DFT results

r2SCAN+rVV10 gives β-ThCl4(001) deposited on tetragonal thorium oxysulfide (001) a work per unit area to separate the interface into two free surfaces of 0.54 J/m², a smallest cross-interface atomic separation of 2.74 angstrom and an interface dipole potential of -0.41 eV.